At the the tool for HSE06 with many-body dispersion level, triclinic PdSe2I6 (P-1) (scheme: MBD-FI, parts: chains) shows an interchain binding energy (HSE06, no dispersion correction) of -20 meV/Å.